## trigonal ordered CdS0.25Se0.25Te0.5 (space group P3m1, #156), +2% uniaxial deformation along [0001], cell otherwise fixed
PBEsol results
average distance from each atom to its closest neighbor: 2.677 angstrom
minimum distance from Cd to its nearest neighbors: 2.542 angstrom
maximum distance from Cd to its first-shell neighbors: 2.845 angstrom

## MgZn<sub>4</sub>O<sub>5</sub> (space group Cm), +1% (100) biaxial strain, out-of-plane dimension fixed
r2SCAN results
average distance from each atom to its closest neighbor: 1.981 angstrom
minimum distance from Mg to its nearest neighbors: 1.973 angstrom
maximum distance from Mg to its first-shell neighbors: 1.980 angstrom

## Li4TiH4 (space group I4/m)
PBEsol results
remark: doubtful
average distance from each atom to its closest neighbor: 1.924 angstrom
length of lattice vector c: 3.783 angstrom

## LiLa<sub>4</sub>CuO<sub>8</sub> (space group Cmmm), uniaxially strained by +2.4% along [100], zero transverse strain
LDA results
average distance from each atom to its closest neighbor: 2.110 angstrom
minimum distance from Cu to its nearest neighbors: 1.806 angstrom
maximum distance from Cu to its first-shell neighbors: 1.806 angstrom